First-principles data

r²SCAN gives AgCu2Al (P-6m2) a formation energy per atom of 0.0 eV atom⁻¹.

LDA predicts that InMoO4 (Cmmm, No. 65) has a formation energy per atom of -2.1 eV atom⁻¹.

HSE predicts that AgF2Rb (R-3m, No. 166) has a formation energy per atom of -1.9 eV atom⁻¹.

BLYP gives AgBaCu (P-6m2, No. 187) a formation energy per atom of -0.3 eV atom⁻¹.

GGA-PBEsol gives HgSe2Te3Zn4 (R3m, No. 160) a formation energy per atom of -0.4 eV atom⁻¹.

PET-OMAD-S (machine-learned potential) predicts that HfN2VZr (R3m, No. 160) has a formation energy per atom of -1.4 eV atom⁻¹.

SCAN predicts that MoTa (Fd-3m, No. 227) (remark: doubtful: it includes the strain energy of another functional's geometry) has a formation energy per atom of -0.1 eV atom⁻¹.

HSE predicts that Sr3Cu2Mg2P4 (P-3m1) has a formation energy per atom of -1.0 eV atom⁻¹.

MACE-MPA-0 (machine-learned potential) gives Zr3C2S (P63/mmc) a formation energy per atom of -1.2 eV atom⁻¹.

GGA-PBEsol gives Hf2N2TiZr (Amm2, No. 38) a formation energy per atom of -1.4 eV atom⁻¹.

BEEF-vdW gives BaCaFSb (P4/nmm, No. 129) a formation energy per atom of -2.1 eV atom⁻¹.

GGA-PBEsol predicts that AlCNZr (R3m, No. 160) has a formation energy per atom of -0.8 eV atom⁻¹.

MACE-MPA-0 (machine-learned potential) gives B4Co6GdLa (P6/mmm, No. 191) a formation energy per atom of -0.4 eV atom⁻¹.

BLYP predicts that AuC2SV4 (P-6m2, No. 187) (remark: doubtful: it includes the strain energy of another functional's geometry) has a formation energy per atom of -0.6 eV atom⁻¹.

r²SCAN predicts that HgSc4Sb4S (R3m) has a formation energy per atom of -0.6 eV atom⁻¹.

r²SCAN gives Sn2PbGeSe2Te2 (Pm) (remark: doubtful: it includes the strain energy of another functional's geometry) a formation energy per atom of -0.3 eV atom⁻¹.